Computed values

We ran PBEsol+DMFT on 1T-MnTe2 (P-3m1) and found that its largest lasting moment of a d shell in the paramagnet is 3.076 μB and its largest instantaneous moment of a d shell is 3.314 μB.
We ran HSE06 on tetragonal Al$_{2}$CaTe$_{4}$ (I422) (biaxially strained by +3% in the (110) plane) and found that its electron effective mass is 0.30 electron masses.
We ran AM05 on orthorhombic Al$_{2}$Fe$_{5}$Si (Fmmm) (remark: doubtful: it includes the strain energy of another functional's geometry) and found that its formation energy is -0.43 eV per atom.
We ran r2SCAN on Mg2FeIr4Ge3 (P-4m2) and found that its density of states within about 0.2 eV of the Fermi level is 0.383 states/eV per atom, its spin polarisation near the Fermi level is -4.69 % and its largest spin moment on one atom is 3.158 μB.
When tetragonal Bi$_{4}$Cl$_{2}$Ru (I4/m) is calculated with HSE06+D3, the calculated smallest direct gap is 1.290 eV.
When rhombohedral NbS$_{9}$TeW$_{4}$ (R3m) is calculated with vdW-DF-C09, the calculated band gap is 0.00 eV.
When tetragonal Br$_{6}$K$_{2}$LiSc (P4/mcc) is calculated with M06, the calculated band gap is 4.41 eV.
When tetragonal LaOScSe$_{2}$ (P4/nmm) is calculated with MACE-MPA-0 (machine-learned potential), the volume is 22.3 Å³ per atom.
We ran r2SCAN on tetragonal AlCr$_{2}$V$_{3}$ (P4/mmm) and found that its density of states within about 0.2 eV of the Fermi level is 0.699 states/eV per atom.
When orthorhombic Ir$_{2}$Sb$_{2}$VY (Pmn2$_{1}$) is calculated with PET-MAD-S 1.6 (machine-learned potential), the volume is 21.0 Å³ per atom.
We ran GAM on XA-type CoFe$_{2}$Si (biaxially strained by +3% in the (001) plane) and found that its volume is 11.2 Å³ per atom.
We ran r2SCAN on monoclinic AgLaSe$_{3}$Sr (C2/m) and found that its hole mass (harmonic mean over directions) is 0.434 m_e.